1. CsTlSe2 (space group I4/mcm, tetragonal): PBEsol mean electron mass 0.35 m_e
2. Ta2CS2, neutral C monovacancy (V(C)) in a sheet, 35 atoms per supercell: PBEsol density of states within about 0.4 eV of the Fermi level 0.325 states/eV per atom
3. GdRu4Sn6(100) (space group I-42m, tetragonal), 10.2-Å-thick slab: PBEsol net moment 0.69 μB/atom
4. ZrTi3Ge3Si5 (space group P2, monoclinic), As on the Ge site (As(Ge)) (next to 2 Ge, 3 Si, 3 Ti and 2 Zr), substitution level 1/9: PET-OMAD-S (machine-learned potential) substitution energy -0.44 eV
5. Zr2MoN3 (space group C2/m, monoclinic), neutral N monovacancy (V(N)) (site 2 of 4), supercell size: 36 atoms, reference: pure elements: r2SCAN defect formation energy 2.81 eV
6. VNi2Al3 (space group P4/mmm, tetragonal), neutral Al monovacancy (v(Al)) (14-fold site), 24 atoms per supercell: PBEsol density of states within about 0.4 eV of the Fermi level 0.590 states/eV per atom
7. Y4AlSe2 (space group Cmcm), (010) surface, 13.2 Å film: PBEsol surface energy 1.10 J/m2
8. TaNbMoP3 (space group Amm2), neutral Mo-on-Ta antisite, 30-atom cell, from the pure elements: mBEEF (remark: doubtful: it includes the strain energy of another functional's geometry) defect formation energy 0.78 eV
9. TbCuSi (space group P63/mmc, hexagonal), neutral Tb monovacancy (V(Tb)), 24 atoms per supercell: PBEsol density of states within about 0.4 eV of the Fermi level 2.219 states/eV per atom, spin polarisation near the Fermi level -78.26 %, net spin moment of the cell 42.99 μB, largest spin moment on one atom 5.973 μB
10. Ca4RhAu3(10-10) (space group R-3m, rhombohedral), 7.2-Å-thick slab: HSE06 (remark: doubtful) density of states within about 0.2 eV of the Fermi level 0.255 states/eV per atom
11. Hg2ZnCdS4 (space group Cm): PET-OMat-S (machine-learned potential) volume 24.9 Å³/atom
12. Mn2Rh6B (space group Fm-3m, cubic), neutral interstitial H atom (H(i)), supercell size: 36 atoms, reference: pure elements: PBEsol defect formation energy -0.24 eV
13. Hg4ZnSe2Te3 (space group Cm, monoclinic), neutral Te monovacancy (V(Te)) (site 3 of 3), supercell size: 30 atoms, reference: pure elements: PET-OMAD-S (machine-learned potential) defect formation energy 1.42 eV
14. Co2Hf3Si4 (space group C2/m, monoclinic): r2SCAN volume 14.8 Å³/atom
15. K2N2O5 (space group P1, triclinic), neutral O monovacancy (V(O)) (site 5 of 5), 54 atoms per supercell: PBEsol net spin moment of the cell 2 μB, largest spin moment on one atom 0.604 μB
16. USeTe (space group Pnma), (110) surface, 7.3 Å film: PBEsol net moment 0.67 μB/atom